The reaction Hf-O + H2 → Hf-H + H-O of one molecule with one Hf-O bond in a-HfAl₂O₅ (one representative bond of length 2 Å between the attacked Hf (bound to 7 O) and the departing O (bound to 1 Al and 2 Hf, at 103° and 121° to the bond)) was studied in PBE0-D3(BJ) on r2SCAN+rVV10 geometries (remark: a learned potential made the glass), where its calculated Eg(Γ) before the molecule arrives equals 6.57 eV and its calculated zone-centre energy gap of the cell before the neighbouring molecule reacts equals 6.61 eV.
Within PBE0-D3(BJ) on r2SCAN+rVV10 geometries, the reaction Si-O + H2S → Si-SH + H-O of one molecule with one Si-O bond in organosilicate glass (SiCOH) with CH3/Si = 1/3 (Si₃₀C₁₀O₅₅H₃₀ model) (for one representative 1.6 Å Si–O bond, attacked Si coordinated by 4 O, leaving O by 2 Si, Si–O–Si angle 145°) (remark: the glass is a bond-switching model) is found to have a calculated Eg(Γ) before the molecule arrives of 7.95 eV, a calculated zone-centre energy gap of the cell before the neighbouring molecule reacts of 6.53 eV, a calculated Eg (Γ point, TS) of 6.19 eV and a calculated HOMO–LUMO gap of the product cell at Γ of 6.59 eV.
The reaction Ge-Se + HBr → Ge-Br + H-Se of one molecule with one Ge-Se bond in amorphous GeSe2 (at one 2.51 Å bond picked as typical, with the attacked Ge bonded to 3 Se and 1 Ge, and the leaving Se to 3 Ge at angles of 105° and 111° to the bond) was studied in r2SCAN+rVV10 (remark: a learned potential made the glass; the highest of 2 saddles; a higher saddle may lie on the way), where its calculated Eg (Γ point, TS) equals 1.06 eV.
Within PBE0-D3(BJ) on r2SCAN+rVV10 geometries, the reaction P-O + CH3OH → P-OCH3 + H-O of one molecule with one P-O bond in P2O5-SiO2 glass with an atomic ratio Si:P of 8:1 (model composition Si₃₂P₄O₇₄) (for one 1.59 Å P–O bond chosen for a low-energy transition state, attacked P bonded to 4 O, leaving O bonded to 1 P and 1 Si with a bond angle of 136°) (remark: the glass is a bond-switching model; the highest of 2 saddles; the H passes by way of another atom; a higher saddle may lie on the way) is found to have a calculated Eg (Γ point, TS) of 6.70 eV.